We ran r²SCAN+rVV10 on Ti substituting for Mo in free-standing monolayer 2H-MoSe$_2$ (remark: such values missed their lab check) and found that its transition level above valence band (+1/0) is -0.14 eV, its transition level below conduction band (+1/0) is 1.71 eV, its transition level relative to the vacuum level (+1/0) is -5.72 eV, its transition level above valence band (0/-1) is 0.64 eV, its transition level below conduction band (0/-1) is 0.93 eV and its transition level relative to the vacuum level (0/-1) is -4.94 eV.

When a pair made of a zinc-on-gallium substitution and an oxygen-on-phosphorus substitution (Zn$_{Ga}$–O$_{P}$) in gallium phosphide (N↑ − N↓ equivalent to 1 μB at q = -1 and 0 μB at q = -2) is calculated with HISS (remark: one charge is never the lowest (negative U); the pair isn't bound at some charges; this method missed its lab check), the transition level above valence band (-1/-2) is 2.21 eV and the transition level below conduction band (-1/-2) is 0.33 eV.

When a germanium-on-antimony substitution (Ge$_{Sb}$) in orthorhombic antimony selenide (space group Pnma, no. 62) (substitutional on Wyckoff letter c (multiplicity 4), selenium coordination number 6, mean neighbour distance 2.95 Å) is calculated with r²SCAN+rVV10 with HSE06 band edges (remark: this method missed its lab check), the transition level above valence band (+3/-1) is 0.43 eV and the transition level below conduction band (+3/-1) is 0.99 eV.

When a chromium-on-aluminum substitution (Cr$_{Al}$) in alpha-alumina (space group R$\bar{3}$c, no. 167) (N↑ − N↓ equivalent to 4 μB at q = -1 and 5 μB at q = -2) is calculated with r2SCAN (remark: this method missed its lab check), the transition level above valence band (-1/-2) is 6.94 eV and the transition level below conduction band (-1/-2) is 0.21 eV.

When Hf_W with adjacent adsorbed H in monolayer 2H-WSe$_2$ without substrate is calculated with HSE06 (remark: depends on the cell's size; the same atoms are lower as another defect; such values missed their lab check), the transition level above valence band (+1/0) is -0.21 eV, the transition level below conduction band (+1/0) is 2.29 eV and the transition level relative to the vacuum level (+1/0) is -5.68 eV.

When a fluorine-on-carbon substitution (F$_{C}$) in 4H-silicon carbide (space group P6$_3$mc, no. 186) (at the k site of C, total magnetic moment 0 μ_B for q = +1 and 1 μ_B for q = 0) is calculated with HISS (remark: this method missed its lab check), the transition level above valence band (+1/0) is 3.26 eV and the transition level below conduction band (+1/0) is 0.42 eV.

We ran rev-vdW-DF2 on free-standing 2H-MoTe$_2$ monolayer containing Ta_Mo beside V_Te (remark: such values missed their lab check) and found that its transition level above valence band (-1/-2) is 1.76 eV, its transition level below conduction band (-1/-2) is -0.65 eV and its transition level relative to the vacuum level (-1/-2) is -3.32 eV.

We ran rev-vdW-DF2 on a vacant sulfur site in free-standing monolayer MoS$_2$ (2H polytype) with both in-plane lattice constants expanded by 2% (remark: such values missed their lab check) and found that its transition level above valence band (0/-1) is 1.36 eV, its transition level below conduction band (0/-1) is -0.05 eV and its transition level relative to the vacuum level (0/-1) is -4.70 eV.

When a silicon-on-hafnium substitution (Si$_{Hf}$) in m-hafnium oxide (N↑ − N↓ equivalent to 1 μB at q = +1 and 0 μB at q = 0) is calculated with DD-r²SCAN, the transition level above valence band (+1/0) is 1.14 eV and the transition level below conduction band (+1/0) is 5.44 eV.

We ran HSE06 on a copper-on-hafnium substitution (Cu$_{Hf}$) in tetragonal hafnium silicate (space group I4$_1$/amd, no. 141) (most favourable atomic arrangement for each defect charge) (remark: not checked against measurements) and found that its transition level above valence band (-2/-3) is 5.25 eV, its pressure coefficient of the transition level's height above the valence band (-2/-3) is 59 meV/GPa and its pressure coefficient of the transition level's depth below the conduction band (-2/-3) is -34 meV/GPa.

We ran HSE06 on a lithium-on-gallium substitution (Li$_{Ga}$) in β-gallium oxide (at the Ga site with 4 O neighbors (average distance 1.84 Å), spin moment 2 μB in the 0 charge state and 1 μB in the -1 charge state) and found that its transition level above valence band (0/-1) is 1.35 eV and its transition level below conduction band (0/-1) is 2.86 eV.

When an arsenic self-interstitial (As$_{i}$) in gallium arsenide (most favourable atomic arrangement for each defect charge) is calculated with r2SCAN, the transition level above valence band (+1/0) is 0.68 eV, the pressure coefficient of the transition level's height above the valence band (+1/0) is -26 meV/GPa and the pressure coefficient of the transition level's depth below the conduction band (+1/0) is 137 meV/GPa.